Computed values

crystal & symmetry & system & theory & remark & result \\
\hline
gas-phase dissociative electron attachment e⁻ + TiCp(NH2)3 → Ti(NH2)3⁻ + Cp & - & - & PBE0-D3(BJ)//ωB97X-D3(BJ) & not checked against measurements; a ground state's spin is unsure & Eth (thermochemical, 0 K) 3.42 eV \\
cubic rhodium aluminide (RhAl) & Pm-3m, #221 & suspended 1.84 nm diameter [100]-oriented nanowire, longitudinal transport at 300 K, one 60-atom Al30Rh30 unit per period & DFT-r2SCAN & not checked against measurements & ballistic conductance at E − EF = -0.2 eV 20.0 G₀; ballistic conductance at E − EF = -0.1 eV 16.4 G₀; ballistic conductance at E − EF = +0.1 eV 16.2 G₀; ballistic conductance at E − EF = +0.2 eV 18.0 G₀ \\
CHNC* dissociation into CH* and CN* on the Co/Si-terminated CoSi(100) surface & - & - & harmonic transition-state theory on rev-vdW-DF2 & this method missed its lab check on barriers & log10 of the forward rate constant in s⁻¹ at 200 °C 3.5; log10 of the forward rate constant in s⁻¹ at 300 °C 5.3; log10 of the forward rate constant in s⁻¹ at 400 °C 6.5; 300 °C reverse rate constant per site at unit coverages, log10(k/s⁻¹) 3.9 \\
product complex for the gas-phase ligand-exchange reaction WOCl4 + AlH(CH3)2 → WH(O)Cl3 + Al(CH3)2Cl & - & singlet state & ωB97X-D3(BJ) & - & W–Cl distance (bond broken in the reaction) 2.67 Å; bond order (Mayer) of the W–Cl bond broken on going from reactants to products 0.42; Al–H distance (bond broken in the reaction) 3.29 Å; bond order (Mayer) of the Al–H bond broken on going from reactants to products 0.00; W–H distance (bond formed in the reaction) 1.69 Å; W-H Mayer bond order (bond formed by the reaction) 0.92 \\
Ge-Ge bond-breaking step in germanium etching by aqueous F⁻ (cluster model GeH2(OH)-GeH3) & - & 3 added explicit waters, c(etchant) = 1 mol/L, along the associative path & r2SCAN-D4/SMD//B3LYP-D4 & this method missed its lab check; the change with temperature is unreliable; ωB97M-V's barriers for Ge and SiGe are far above those from measured etch rates & per-bond log10 TST rate (rate in s⁻¹) for 1 M etchant at T = 80 °C -5.0 \\
dissociative ionization of gaseous CH2FCF3 into CF3CHF + H⁺ + 2 e⁻ by electron impact & - & parent molecule: 1,1,1,2-tetrafluoroethane & PBE0-D3(BJ)//ωB97X-D3(BJ) & - & Eth (thermochemical, 0 K) 17.77 eV \\
cubic elemental rhodium (Rh) & Fm-3m, #225 & freestanding 0.4-nm-thick (110)-oriented thin film, number of atomic layers N = 3 & DFT-r2SCAN & magnetic here, unlike the bulk, perhaps spuriously; functionals differ widely on its moments & g(EF), electronic density of states per atom at the Fermi level 1.56 states/(eV atom) \\
bare monoclinic WO3(001) substrate & - & ordered monolayer of the alcohol C4H10O (R-OH → RO* + H*, R = butyl, H* on a surface anion), 1.84 molecules/nm², 1 per cell & rev-vdW-DF2 & not checked against measurements; protons moved, so the layer isn't quite the equation's product & per-molecule reaction energy ΔEr (from the uncoated surface and gaseous reactant, ΔEr < 0 favorable) -1.45 eV; SAM formation energy per area vs the unfunctionalized surface and gas-phase precursor (favorable when negative) -2.7 eV/nm² \\
amorphous-phase InGaZnO4 & - & O atom (bonded to 1 Ga and 3 Zn; 2.59 Å from the defect) at an O vacancy (charge +2; the missing O was bonded to 2 Ga and 1 Zn; nearest metals Ga at 1.6 Å, Zn at 1.9 Å, Zn at 2.5 Å, Ga at 2.8 Å and Zn at 3.1 Å) & LAK on r2SCAN geometries & such values missed their lab check; a learned potential made the glass; includes a lasting rearrangement of the glass & electric quadrupole coupling constant C_Q of the O-17 nucleus 1.83 MHz \\
hydroxylated (-111) surface of monoclinic ZrO2, with 4.5 bridging OH groups per nm² & - & HfCl4 adsorbed on a full inhibitor layer of (dimethylamino)trimethylsilane (bound by SiMe3(NMe2) + H* → SiC3H9* + C2H7N; 3.0 per nm²), less one molecule per cell,, A = 1.33 nm² per cell & optB88-vdW//r2SCAN+rVV10 & not checked against measurements; includes a rearrangement of the surface & adsorption energy of the intact molecule, negative when bound -1.96 eV \\
the reaction RuH* → Ru* + H* on Ru(0001) & - & - & RPBE//rev-vdW-DF2 & this method puts whole depositions too far uphill & reaction energy with each species adsorbed separately -0.21 eV \\
free-standing α-Al2O3(11-20) thin film (corundum, R-3c, 6 cation layers) & - & hkl in the 4.8 × 4.8 × 13.0 Å cell setting, 2 NH3/36 Å² adsorbed on each face & r2SCAN on r2SCAN+rVV10 geometries & not checked against measurements & γ_surf (mean of both faces, relative to the crystal and free NH3 at 0 K) 0.87 J/m^2; formation energy from bulk corundum (α, R-3c) and free NH3 molecules at 0 K 160.5 meV per cation; ΔE_ads per NH3 vs. the bare slab (exothermic if negative) -1.578 eV \\
aqueous conversion of [TiO(C2H4NO2)(OH)3(H2O)]²⁻ (distorted octahedral, singlet, ligand bound by 1 amine N) to [TiO(C2H4NO2)(OH)3]²⁻ (octahedral, singlet, ligand bound by 1 amine N and 1 carboxyl O) & - & balanced by liquid water; ligand, in any protonation state: glycinate & LC-ωPBE-D3(BJ)/SMD//B3LYP-D4 with no outer waters & not checked against measurements & standard-state Gibbs free energy change (25 °C) -22.0 kJ mol⁻¹ \\
hexagonal aluminium nitride (AlN) & P6_3mc, #186 & inversion boundary (IDB* model) with (10-10) boundary plane, electron concentration 2×10²⁰ cm⁻³ & DFT-r2SCAN & - & expansion normal to the fault plane 0.029 Å \\
dysprosium-doped HfO2 in the polar Pca2_1 phase, Dy on 6.25% of cation sites with compensating V_O on 1.56% of O sites & - & cell relaxed to zero stress, single Hf30Dy2O63 SQS, lowest-energy polarization inversion path found with no imposed uniformity, 32 f.u. & r2SCAN+rVV10 & not checked against measurements & energy barrier to polarisation reversal, ΔEb 50.4 meV per formula unit \\
the gas-phase dissociation CMe4 → tBu + CH3 & - & parent molecule: neopentane & CCSD(T)//ωB97X-D3(BJ) & not checked against measurements & bond dissociation energy at 0 K 3.71 eV \\
rocksalt magnesium monoxide & - & C_O, charge +2, spin 1, about C2v symmetry, nucleus: Mg with 5 O at 1.90 to 2.16 Å and 1 C at 2.10 Å, 2.1 Å from the atom with the most spin, mean of 2 alike & PBEsol on HSE06 geometries & this charge is never the stable one & CQ(²⁵Mg) 8.91 MHz; net unpaired spin inside the atomic Voronoi polyhedron 0.042 electrons \\
cubic In4AsP3 & P-43m, #215 & Mo_i, alloy with ordered site occupancies & r2SCAN+rVV10 with HSE06 band edges & a lower state may be missing; less sure for a partly filled d or f shell; an unsure finite-size correction; a charge may not be stable & (3+/2+) defect level above the top of the valence band 0.32 eV; (3+/2+) defect level below the bottom of the conduction band 0.83 eV \\
SiMe3Cl adsorbed on Co(0001), with a full layer of H in fcc hollows & - & coverage 1.19 per nm², intact & rev-vdW-DF2 & not checked against measurements & binding energy to the surface (negative if bound) -0.37 eV \\
gaseous MoMe & - & name: methylmolybdenum & binary-encounter-Bethe (BEB) theory on Hartree-Fock orbitals with an ωB97M-V threshold & not checked against measurements; Hartree-Fock's electronic state may differ from DFT's & total electron-impact ionization cross section at 50 eV 9.27 Å²; total electron-impact ionization cross section at 70 eV 9.41 Å²; total electron-impact ionization cross section at 100 eV 8.93 Å²; total electron-impact ionization cross section at 200 eV 6.91 Å²; total electron-impact ionization cross section at 500 eV 4.00 Å²; total electron-impact ionization cross section at 1000 eV 2.41 Å² \\
a Ga dangling bond (backed by three N) near the interface of Al2SiO5 on GaN(0001) & - & 0.9 Å into the GaN from interface 1, the Ga face, (0001), of GaN against Al2SiO5, total charge +1, reaction: Ga-H + H on an anion → bare Ga + H2 & HSE06 + transition-state theory with a kT/h prefactor & one path at one site in one model; not checked against measurements & log10(k_rev/s⁻¹) with zero-point energy correction at 125 °C 10.9; log10(k_rev/s⁻¹) with zero-point energy correction at 400 °C 11.9 \\
the gas-phase dissociative ionization e⁻ + 1-C6H12 → CH3CH2CH2CHCHCH2⁺ + H + 2 e⁻ & - & parent molecule: 1-hexene & ωB97M-V//ωB97X-D3(BJ) & - & Eth (thermochemical, 0 K) 10.75 eV \\
Ge(100)-(2×1), with one OH and one H on each dimer, and every OH on the same side of the row & - & O atom (in ClMoO2; bonded to Mo; one of 2 alike) of the adsorbed product of the step O-H* + MoO2Cl2 → O-MoO2Cl* + HCl, coverage 0.78 per nm² & r2SCAN ΔSCF on r2SCAN+rVV10 geometries & not checked against measurements; the product may have lower forms & O 1s XPS shift due to initial-state effects, relative to Mo-bound O in MoO2Cl2 vapor -1.24 eV \\
the gas-phase dissociative ionization e⁻ + BH3(PMe3) → BH3 + PMe3⁺ + 2 e⁻ & - & - & CCSD(T)//ωB97X-D3(BJ) & not checked against measurements & Eth (thermochemical, 0 K) 9.46 eV \\
adsorbate-free Mo(110) & - & surface Mo atom (bonded to 10 Mo, and to Cl of the adsorbate; level with the adsorbate-free surface's top heavy atom; one of 5 alike) beside reacted TaCl5 (split into Cl3Ta (on Mo) and 2 × Cl (on Mo)), adsorbate coverage of 0.89 per nm² & PBEsol ΔSCF on r2SCAN+rVV10 geometries & its lab check passed, but had no case like this; other products may be lower & binding energy Eb of the molybdenum 3d5/2 level with respect to the Fermi energy after calibration to one experimental line 227.73 eV; ΔBE(Mo 3d5/2) vs. the substrate peak -0.16 eV \\
SiMe3(OH) adsorbed on bare RuAl(110) & - & molecular adsorption, coverage 1.00 nm⁻² & vdW-DF2 & the same calculation in r2SCAN+rVV10 missed its lab check & binding energy to the surface (negative if bound) -0.66 eV \\
vapor-phase elimination of atomic F from CH2FCF2 to give CH2FCF & - & parent molecule: 1,1,2-trifluoroethyl radical & ωB97M-V//ωB97X-D3(BJ) & not checked against measurements & bond dissociation energy at 0 K 4.53 eV \\
Ta(CH3)3Cl2* + Al* → Ta(CH3)3Cl* + AlCl* on Al-terminated Al3Ta(110) & - & - & harmonic transition-state theory on optB88-vdW//rev-vdW-DF2 & the same calculation in rev-vdW-DF2 missed its lab check on barriers; an adsorbed state has a lower form, perhaps behind a barrier; the path may rise further; only an estimate, as no saddle converged & log₁₀(k1/s⁻¹), forward step, per site with θ = 1 for each adsorbed reactant, T = 200 °C 9.9; log₁₀(k1/s⁻¹), forward step, per site with θ = 1 for each adsorbed reactant, T = 300 °C 10.1; log₁₀(k1/s⁻¹), forward step, per site with θ = 1 for each adsorbed reactant, T = 400 °C 10.2 \\
Σ39 (111) twist grain boundary in fcc Cu & - & - & r2SCAN + Landauer transport & this method missed its lab check & AR 0.115 fΩ m²; mean electron reflectance 11.4 %; areal Landauer conductance 0.9891 ×10¹⁵ S/m² \\
NH2/NH-terminated amorphous Si3N4 (4.3 NH2/nm², 4.3 NH/nm²) & - & reaction N-H* + B2H6 → N-B2H5* + H2, A = 1.16 nm² per cell & r2SCAN+rVV10 & not checked against measurements; its edge-sharing tetrahedra may be unusually reactive; one patch of a glass that a learned potential made; other bonds change too; the slab has a lower form & reaction energy with the products still adsorbed, referenced to the separated reactants -0.80 eV; ΔEr for non-interacting reactants going to non-interacting products -0.73 eV; desorption energy E_des of the gas-phase product 0.07 eV \\
the gas-phase reaction BH2(NEtMe) → BH(NEtMe) + H & - & - & a collision-limit estimate on ωB97M-V//PBE0-D3(BJ) & not checked against measurements & upper bound on log10(k∞/s⁻¹) at 200 °C -32.8; upper bound on log10(k∞/s⁻¹) at 300 °C -24.1; upper bound on log10(k∞/s⁻¹) at 400 °C -18.0 \\
reaction Si(CH3)(OC(CH3)(CHC(CH3)(O)))* → acac* + SiCH3* on Ir(111) & - & acac: acetylacetonate & harmonic transition-state theory on RPBE//rev-vdW-DF2 & - & log10 of the forward rate constant in s⁻¹ at 200 °C 6.8; log10 of the forward rate constant in s⁻¹ at 300 °C 7.9; log10 of the forward rate constant in s⁻¹ at 400 °C 8.6; 300 °C reverse rate constant per site at unit coverages, log10(k/s⁻¹) 7.9 \\